* Ti₄IrBi₂ (I4/mcm): DFT (r2SCAN) worst-axis resistivity scaling figure of merit ρ0 × λ 132 ×10⁻¹⁶ Ω m²
* Ca₆AgZn₅ (Cmmm): DFT (r2SCAN) worst-axis resistivity scaling figure of merit ρ0 × λ 14.9 ×10⁻¹⁶ Ω m²